Computed values

With PBE0-D3(BJ)//ωB97X-D3(BJ), we obtain for the gas-phase dissociative ionization e⁻ + GeH3(NMe2) → GeH3 + NMe2⁺ + 2 e⁻ (remark: not checked against measurements; a ground state's spin is unsure; the ion is taken intact, though it has a lower isomer) a reaction threshold energy from thermochemistry at 0 K of 11.56 eV. Calculations on the gas-phase dissociative ionization e⁻ + PMe2Ph → PMe2⁺ + Ph + 2 e⁻ with B2GP-PLYP-D3(BJ)//ωB97X-D3(BJ) (remark: not checked against measurements) yield a reaction threshold energy from thermochemistry at 0 K of 11.51 eV. With r2SCAN-D4//ωB97X-D3(BJ), we obtain for the gas-phase dissociative ionization e⁻ + SnMe3(CH2Ph) → SnMe2(CH2Ph)⁺ + CH3 + 2 e⁻ (remark: not checked against measurements) a reaction threshold energy from thermochemistry at 0 K of 8.74 eV. Calculations on O⁺ production in the gas phase through e⁻ + OF → O⁺ + F + 2e⁻ with PBE0-D3(BJ)//ωB97X-D3(BJ) (remark: not checked against measurements) yield a reaction threshold energy from thermochemistry at 0 K of 16.10 eV. With PBE0-D3(BJ)//ωB97X-D3(BJ), we obtain for the gas-phase dissociative ionization e⁻ + IrCp(N2) → IrCp⁺ + N2 + 2 e⁻ (remark: not checked against measurements) a reaction threshold energy from thermochemistry at 0 K of 8.12 eV. Calculations on the gas-phase dissociative ionization e⁻ + HfOF2 → HfF2⁺ + O + 2 e⁻ with PBE0-D3(BJ)//ωB97X-D3(BJ) (remark: not checked against measurements) yield a reaction threshold energy from thermochemistry at 0 K of 14.38 eV. Calculations on the Xe⁺ + F⁻ ion-pair channel in gas-phase electron–XeF collisions with B2GP-PLYP-D3(BJ)//ωB97X-D3(BJ) (remark: not checked against measurements) yield a reaction threshold energy from thermochemistry at 0 K of 8.71 eV. Calculations on the gas-phase dissociative ionization e⁻ + InH3(NHMe2) → InH2(NHMe2)⁺ + H + 2 e⁻ with ωB97M-V//ωB97X-D3(BJ) (remark: not checked against measurements) yield a reaction threshold energy from thermochemistry at 0 K of 8.64 eV.